First-principles data

MnFePd6 (Fm-3m) by PBE => average DOS within approximately ±0.2 eV of the Fermi level 0.765 states/eV per atom, largest local magnetic moment (spin contribution) 3.752 μ_B
La2PtZn (P4/mmm) by PET-OMat-S (machine-learned potential) => C<sub>44</sub> 9.69 GPa, ν (Hill average) 0.386, aggregate compressional wave velocity V<sub>P</sub> 2.994 km/s, v<sub>t</sub> (polycrystal) 1.290 km/s, θ<sub>D</sub>^el 146.7 K